Simulation summary

At the r2SCAN+rVV10 level, a Pca2_1 Hf0.5Zr0.5O2 (010) slab in vacuum (6 cation layers) (polar axis c, Hf and Zr in alternate planes, with 1 × (O added as a peroxide) on each face per 27 Å² cell) (remark: not checked against measurements) shows a layer-averaged cation Bader charge (cation layer 1, numbered from the side with the higher vacuum level) of 2.62 e, a layer-averaged cation Bader charge (cation layer 2, numbered from the side with the higher vacuum level) of 2.66 e, a layer-averaged cation Bader charge (cation layer 3, numbered from the side with the higher vacuum level) of 2.67 e, a layer-averaged cation Bader charge (cation layer 4, numbered from the side with the higher vacuum level) of 2.67 e, a layer-averaged cation Bader charge (cation layer 5, numbered from the side with the higher vacuum level) of 2.67 e and a layer-averaged cation Bader charge (cation layer 6, numbered from the side with the higher vacuum level) of 2.62 e. At the r2SCAN+rVV10 level, a Pca2_1 HfO2 (101) slab in vacuum (8 cation layers) (polar axis c, with 1 HF taken up on each face per 36 Å² cell) (remark: not checked against measurements) shows a mean cation Bader charge QB in cation layer 1 from the positively polarised surface of 2.64 e, a mean cation Bader charge QB in cation layer 2 from the positively polarised surface of 2.65 e, a mean cation Bader charge QB in cation layer 3 from the positively polarised surface of 2.66 e, a mean cation Bader charge QB in cation layer 4 from the positively polarised surface of 2.66 e, a mean cation Bader charge QB in cation layer 5 from the positively polarised surface of 2.67 e and a mean cation Bader charge QB in cation layer 6 from the positively polarised surface of 2.67 e.